DFT results

DFT (r2SCAN) predicts that the point defect V$_{Pd}^{0}$ (site 3 of 5) in Pd$_7$Ag$_5$ (space group Pmm2, #25) (supercell of 36 atoms) has a D(E) averaged from about 0.4 eV below to about 0.4 eV above E$_F$ of 0.783 states/eV per atom.
GFN1-xTB (tight binding) gives Bi$_4$STe$_2$Se$_3$ (space group Cm, #8) an average volume per atom of 26.4 Å3/atom.
r2SCAN-L predicts that the point defect Cd$_{Sb}$ in Ca$_4$InSb (space group P4/mmm, #123) (site fraction 1/4) has a D(E) averaged from about 0.4 eV below to about 0.4 eV above E$_F$ of 0.565 states/eV per atom.
DD-r2SCANH predicts that PbZnSe$_2$ (space group P6$_3$mc, #186) has a calculated largest energy gap near the Fermi level of 1.308 eV and a calculated gap between the highest occupied and lowest unoccupied levels of 1.308 eV.
DFT (LDA) predicts that a (010) slab of PbCd$_3$Se$_2$Te$_2$ (space group Amm2, #38) (d$_{slab}$ = 15.1 Å) has a calculated lowest direct bandgap of 1.393 eV.
HSEsol predicts that the (10-10) surface of Sr2PtIn6 (space group P-3m1) (11.4 Å film) has an electron work function of 3.17 eV.
DFT (PBEsol) gives a (311) slab of L12 AuCu$_3$ (d$_{slab}$ = 4.5 Å) an electron work function of 4.82 eV.
r2SCAN+D3(BJ) gives a neutral F interstitial in PdF5 (space group C2/c) (36-atom cell) a D(E) averaged from about 0.4 eV below to about 0.4 eV above E$_F$ of 0.715 states/eV per atom.
DFT (PBEsol) predicts that Mn9Fe3Co2Ge2 (space group Pm) (remark: doubtful) has a total magnetic moment per atom of 1.22 μB per atom.
rVV10 predicts that the point defect Ca$_{Nb}$ (site 2 of 2) in niobium diselenide (space group P6$_3$/mmc, #194) (site fraction 1/12) has a D(E) averaged from about 0.4 eV below to about 0.4 eV above E$_F$ of 0.606 states/eV per atom.
vdW-DF2 gives an atomically thin sheet of AsSe$_2$ (space group C2/m, #12) (1-layer slab) a valence band maximum below the vacuum level of 5.25 eV.
r2SCAN+rVV10 gives the point defect Ta$_{Fe}$ in iron trigallide (space group P4$_2$/mnm, #136) (site fraction 1/8) (remark: doubtful) a total magnetic moment per cell of 1 Bohr magnetons and a largest local spin magnetic moment μ$_{spin}$ of 1.257 Bohr magnetons.
optB86b-vdW gives a (100) slab of BPSe$_4$ (space group I$\bar{4}$, #82) (d$_{slab}$ = 8.4 Å) (remark: doubtful: it includes the strain energy of another functional's geometry) a surface energy of 0.62 J m-2.
PET-OMAD-S (machine-learned potential) predicts that a (100) slab of Pt$_2$Pd$_8$Bi (space group C2/m, #12) (d$_{slab}$ = 6.9 Å) has a surface energy of 2.12 J m-2.
vdW-DF2 gives Ta$_2$SnSe$_4$ (space group Imm2, #44) a calculated bandgap of 0.00 eV.
DFT (r2SCAN) predicts that a (100) slab of CsNa$_2$TaS$_4$ (space group I$\bar{4}$2m, #121) (d$_{slab}$ = 7.2 Å) has a calculated bandgap of 3.07 eV.
v2-sregTM predicts that a (10$\bar{1}$0) slab of BaAg$_2$Al (space group P6$_3$/mmc, #194) (d$_{slab}$ = 11.9 Å) has an electron work function of 2.94 eV.
DFT (LDA) gives Mo$_2$IrCo (space group P4/mmm, #123) a D(E) averaged from about 0.2 eV below to about 0.2 eV above E$_F$ of 0.704 states/eV per atom and a mean carrier speed at the Fermi energy of 4.751 10⁵ m/s.
PET-OMat-S (machine-learned potential) predicts that EuCu$_2$Al (space group C2/m, #12) has an average volume per atom of 19.9 Å3/atom.
DFT (r2SCAN) gives a (100) slab of SrGeOSe$_2$ (space group P2$_1$2$_1$2$_1$, #19) (d$_{slab}$ = 4.6 Å) a surface energy of 0.38 J m-2.
DFT (PBEsol) predicts that W substituting for Al (next to 8 Al and 4 Ti) in TiAl2 (space group I41/amd) (1 in 16) has a substitution energy of 1.02 eV.
DFT (r2SCAN) predicts that ScHfMn$_4$ (space group F$\bar{4}$3m, #216) has a D(E) averaged from about 0.4 eV below to about 0.4 eV above E$_F$ of 0.864 states/eV per atom, a spin polarization around the Fermi energy of 27.45 % and a largest local spin magnetic moment μ$_{spin}$ of 1.188 Bohr magnetons.
HSEsol gives the point defect Ta$_{Sc}$ in Sc$_2$ZrCo$_3$ (space group P4/mmm, #123) (site fraction 1/8) a D(E) averaged from about 0.4 eV below to about 0.4 eV above E$_F$ of 0.349 states/eV per atom, a spin polarization around the Fermi energy of 35.45 % and a largest local spin magnetic moment μ$_{spin}$ of 1.535 Bohr magnetons.
hybrid DFT (HSE06) predicts that a (100) slab of AgPS (space group Pnma, #62) (d$_{slab}$ = 17.7 Å) has a calculated bandgap of 0.77 eV.